tetragonal NdMnPO (#129) / HSE06 (remark: 4f levels left out) / calculated band gap 1.71 eV
monoclinic ScZrTe₄ (#10) / r²SCAN+rVV10 / enthalpy of formation -1.08 eV per atom
Sr2(PO4)I (P21/c) / r2SCAN / volume 20.0 Å³ per atom
trigonal TlCu₃S₂ (#164), (0001)-oriented surface / HSE06, with the vacuum from r²SCAN+rVV10 / ionisation energy calculated with HSE06 5.17 eV / depth of the HSE06 conduction band edge below the vacuum level at the most stable surface 3.58 eV